DFT results

r²SCAN-D4/SMD//B3LYP-D4 run on H3PO4-assisted hydrolysis of the Si–N bond in the SiCN cluster model SiF3-N(CH3)SiH3 in aqueous solution, 3 further explicit waters, etchant at 1 mol/L, an alternative to the lowest path found, associative path (remark: this method missed its lab check; rough, as a constrained structure stands in for a saddle; ωB97M-V's Si-N barriers are far below those from measured etch rates) finished: Gibbs energy barrier at 25 °C (largest rise from the reactants or any minimum reached first) = 48.5 kJ/mol
ωB97M-V/SMD//B3LYP-D4 run on HF2⁻-mediated Zr–O bond scission in the ZrO2 model cluster Zr(OH)F2-OZr(OH)3 in water, 3 further explicit waters, etchant at 1 mol/L, a path on which the metal first binds the new group (remark: this method missed its lab check; the change with temperature is unreliable; the metal has fewer neighbors than in many solids, so may react far more easily than its film; the metal may hold too few waters; ωB97M-V's barriers on metals are below measured ones; forms with a further bridge, which can be much lower, were left out) finished: Gibbs energy barrier at 80 °C (largest rise from the reactants or any minimum reached first) = 46.1 kJ/mol, log10 of the Eyring rate per bond in s⁻¹ (80 °C, 1 mol/L of etchant) = 6.0